Simulation summary

Within PET-OMat-S (machine-learned potential), Mo6 Ta4 Ti1 Zr1 in C2/m is found to have a lowest optical phonon at the zone centre (negative if imaginary) of 102.3 cm⁻¹. Within HISS+SOC, Al1 As1 Ga6 Sb6 in Imm2 (-0.5% uniaxial strain parallel to [100]) is found to have a calculated smallest direct gap of 1.180 eV, an energy relative to the unstrained cell of 0.226 meV/atom and a uniaxial stress, positive in tension of -0.529 GPa. Within MACE-MPA-0 (machine-learned potential), Ge1 Hf1 in Cmcm (remark: without LO-TO splitting) is found to have a top optical phonon of 208 cm-1. As1 La3 P1 Se1 in C2/c was studied in HSE06 hybrid DFT, where its calculated band gap equals 0.00 eV. Within DFT-LDA, Al5 Cu1 in C2/m is found to have a density of states within about 0.2 eV of the Fermi level of 0.393 states/eV per atom. Within HSE06 hybrid DFT, Sc2AsSe in Pmmn is found to have a calculated band gap of 0.00 eV. Within PET-OMAD-S (machine-learned potential), As1 B2 Bi3 Ga2 in C2 is found to have a transverse speed of sound in a polycrystal of 2.127 km/s and an elastic Debye temperature of 246.8 K. Within HSE06 hybrid DFT, Al1 Ga1 In1 N3 in P63mc is found to have a calculated smallest direct gap of 2.098 eV. Within r2SCAN meta-GGA, Hg1 O2 Sr1 in P63/mmc is found to have a calculated band gap of 2.85 eV. Within r2SCAN meta-GGA, In2 N3 Sc1 in Imm2 is found to have a lowest optical phonon at the zone centre (negative if imaginary) of 108.7 cm⁻¹, a mean lattice thermal conductivity at 300 K of 50.80 W/(m K) and a mean lattice thermal conductivity at 300 K with a single isotope of each element of 51.08 W/(m K). Within r2SCAN meta-GGA, Pt3 Sn1 Sr2 in R-3m is found to have a density of states within about 0.2 eV of the Fermi level of 0.470 states/eV per atom, a Drude plasma energy (mean over directions) of 5.130 eV, a Drude plasma energy (in the basal plane) of 4.121 eV, a Drude plasma energy (along c) of 6.708 eV, a resistivity times mean free path, ρλ (mean over directions) of 13.12 10⁻¹⁶ Ω m² and a resistivity times mean free path, ρλ (in the basal plane) of 18.33 10⁻¹⁶ Ω m². SrBe2P2 in P-3m1 was studied in DFT (PBEsol), where its elastic Debye temperature equals 523.1 K.